DFT results

compound, system, theory, remark, ²H quadrupole coupling C_Q (eQV_zz/h) [MHz], asymmetry parameter of the nuclear quadrupole interaction
amorphous InGaZnO4 of low density (5.24 g/cm³), "H atom (of a hydroxyl; nearest O at 0.974 and 2.39 Å; its O has Ga at 1.94 Å (which has 4 O), Zn at 2.11 Å (4 O), In at 2.24 Å (6 O)) at interstitial H (charge +1; as a hydroxyl; nearest metals Ga at 2.3 Å, Zn at 2.6 Å, In at 2.6 Å, Zn at 3.1 Å and Zn at 3.4 Å)", HSE06 on r2SCAN geometries, "such values missed their lab check, which had only other elements; a learned potential made the glass", 0.276, 0.07
amorphous In-Ga-Zn oxide (In:Ga:Zn = 4:2:3), "H atom (neighbours Ga at 1.58 Å (which has 3 O), In at 2.41 Å (5 O); nearest O at 2.64 and 2.73 Å) at an O vacancy holding one H (charge +1; as H on metal; the missing O was bonded to 1 In, 1 Ga and 1 Zn; nearest metals Ga at 2.0 Å, Zn at 2.0 Å, In at 2.2 Å, In at 3.2 Å and In at 3.3 Å)", HSE06 on r2SCAN geometries, "such values missed their lab check, which had only other elements; a learned potential made the glass; includes a lasting rearrangement of the glass", 0.073, 0.09
amorphous InGaZnO_x (In/Ga/Zn molar ratio 2/1/1), "H atom (of a hydroxyl; nearest O at 0.987 and 1.84 Å; its O has In at 2.27 Å (which has 6 O), In at 2.27 Å (5 O), In at 2.40 Å (5 O)) at an O vacancy holding two H (charge +2; as one H on metal and a hydroxyl; the missing O was bonded to 3 In; nearest metals In at 1.9 Å, In at 2.1 Å, In at 2.3 Å, In at 3.1 Å and Ga at 3.3 Å)", DFT (r2SCAN), "such values missed their lab check, which had only other elements; a learned potential made the glass", 0.226, 0.07
amorphous InGaZnO_x (In/Ga/Zn molar ratio 3/1/1), "H atom (neighbours In at 1.82 Å (which has 4 O), In at 1.93 Å (5 O); nearest O at 2.64 and 2.68 Å) at an O vacancy holding one H (charge +1; as H on metal; the missing O was bonded to 1 In and 3 Zn; nearest metals Zn at 2.0 Å, Zn at 2.1 Å, Zn at 2.4 Å, In at 2.5 Å and In at 3.0 Å)", DFT (r2SCAN), "such values missed their lab check, which had only other elements; a learned potential made the glass", 0.062, 0.25
amorphous Ga-Zn-O with Ga:Zn = 1:5, "H atom (neighbours Ga at 1.61 Å (which has 3 O), Zn at 1.96 Å (4 O); nearest O at 2.46 and 2.60 Å) at interstitial H (charge -1; as H on metal; nearest metals Ga at 1.6 Å, Zn at 2.0 Å, Zn at 2.8 Å, Zn at 2.9 Å and Zn at 3.1 Å)", HSE06 on r2SCAN geometries, "such values missed their lab check, which had only other elements; a learned potential made the glass; usually not the lowest form at this charge; includes a lasting rearrangement of the glass", 0.076, 0.08
amorphous In-Ga-Zn oxide (In:Ga:Zn = 1:3:2), "H atom (of a hydroxyl; nearest O at 0.985 and 1.86 Å; its O has Zn at 1.96 Å (which has 4 O), In at 2.11 Å (6 O)) at an O vacancy holding two H (charge +2; as one H on metal and a hydroxyl; the missing O was bonded to 2 Ga and 1 Zn; nearest metals Ga at 1.7 Å, Zn at 1.9 Å, Ga at 2.5 Å, Ga at 3.1 Å and In at 3.5 Å)", DFT (r2SCAN), "such values missed their lab check, which had only other elements; a learned potential made the glass", 0.234, 0.06
amorphous In-Zn-O with In:Zn = 1:2, "H atom (neighbours Zn at 1.69 Å (which has 3 O), In at 1.87 Å (4 O); nearest O at 2.77 and 2.78 Å) at an O vacancy holding two H (charge +2; as one H on metal and a hydroxyl; the missing O was bonded to 2 In and 2 Zn; nearest metals Zn at 2.0 Å, In at 2.1 Å, In at 2.6 Å, Zn at 3.0 Å and Zn at 3.0 Å)", LAK on r2SCAN geometries, "such values missed their lab check, which had only other elements; a learned potential made the glass", 0.060, 0.36
amorphous In-Ga-Zn oxide (In:Ga:Zn = 3:1:2), "H atom (neighbours In at 1.77 Å (which has 4 O), In at 2.34 Å (5 O), In at 2.35 Å (5 O); nearest O at 2.43 and 2.68 Å) at an O vacancy holding one H (charge +1; as H on metal; the missing O was bonded to 4 In; nearest metals In at 2.0 Å, In at 2.3 Å, In at 2.4 Å, In at 2.4 Å and In at 3.4 Å)", LAK on r2SCAN geometries, "such values missed their lab check, which had only other elements; a learned potential made the glass; the structure isn't a minimum in HSE06; includes a lasting rearrangement of the glass", 0.052, 0.12